| Crystal | Space group | System | Method | Result |
|---|---|---|---|---|
| orthorhombic NbMo11Al4 | #38 | - | r2SCAN+rVV10 | electronic density of states near the Fermi level (within about 0.4 eV) 0.391 states/eV per atom |
| cubic Li2MgIr | #215 | Mn_{Mg} defect (next to 4 Ir, 4 Li and 6 Mg), 1 in 8 | HSE06 | electronic density of states near the Fermi level (within about 0.4 eV) 0.264 states/eV per atom; spin polarisation in the vicinity of the Fermi level 1.75 %; total magnetization of the cell 4.497 μB; largest single-site spin moment (m_max) 4.298 μB |